PW91 predicts that a (110) slab of Ni₂CoMn [Pmmm] (film 8.3 angstroms in thickness) has an electron work function of 4.42 eV.
PBE predicts that Sc2BiAlO6 [R-3] has a low-frequency dielectric constant of 25.7.
PBEsol gives the point defect Ga_{Ge} in Ge₂SiN₄ [I4̄2d] (1 out of 8) a substitutional energy of 0.66 eV.
r2SCAN gives a (100) slab of MoWNbSi₆ [Fmm2] (film 6.8 angstroms in thickness) an electron work function of 4.08 eV.